Task: estimate the harmonic transition-state theory on r²SCAN+rVV10//rev-vdW-DF2 result for BO* → B* + O* on Mo(111) (remark: the same calculation in rev-vdW-DF2 missed its lab check on barriers).
Answer: log10 of the forward rate constant in s⁻¹ (200 °C) 2.9, log10 of the forward rate constant in s⁻¹ (300 °C) 4.6, log10 of the forward rate constant in s⁻¹ (400 °C) 5.8 and log10 of the backward rate constant in s⁻¹ (300 °C, per site at unit coverages) 7.0